The etch step *Al + *OH + HF(g) + NH3(g) → *Al-F + H2O(g) + NH3(g) (HF turning OH into H2O, with NH3 as the proton's relay) on amorphous Al2O3 with 7.2 OH per nm² (1.11 nm² cell) was studied in r2SCAN+rVV10 (remark: not checked against measurements; one patch of a glass that a learned potential made; the surface is metastable, as it has a lower form), where its ΔE_co-ads of the two molecules prior to reaction (negative means binding) equals -1.72 eV, its reaction energy from the separated reactants to the separated products equals -0.66 eV, its ΔE_rxn (separated reactants → adsorbed products, before desorption) equals -1.86 eV and its total desorption energy of both volatile products equals 1.20 eV.

The reaction Al-O + H2O → Al-OH + H-O of one molecule with one Al-O bond in amorphous Al3O3N (at one 1.74 Å bond picked for a low transition state, with the attacked Al bonded to 3 O and 1 N, and the leaving O to 3 Al at angles of 117° and 126° to the bond) was studied in transition-state theory on r2SCAN+rVV10 (remark: not checked against measurements; a learned potential made the glass; other bonds change too; may be several orders of magnitude too high; the search is unsure in glasses with a metal; includes the molecule's move from another atom, where it may react more easily; the attacked bond doesn't fully break; no tunnelling or back reaction), where its common logarithm of the rate constant in s⁻¹ at T = 25 °C, given a molecule neighboring the bond equals 2.3.